Compound & Case & Functional & Remark & ¹⁷O QCC (C_Q) [MHz] \\
\hline
amorphous phase of InGaZnO$_4$ (3 K/ps quench) & O atom (bonded to 1 Ga and 3 Zn; 2.80 Å from the defect) at an O vacancy holding one H (charge -1; as H on metal; the missing O was bonded to 2 In, 1 Ga and 1 Zn; nearest metals Zn at 1.7 Å, Ga at 1.7 Å, In at 2.0 Å, In at 2.3 Å and Zn at 3.2 Å) & LAK on r2SCAN geometries & such values missed their lab check; a learned potential made the glass; it may ionize in a larger cell; metals trap two of the electrons, and in HSE06 such forms are almost never as stable as charge +1 & 2.49 \\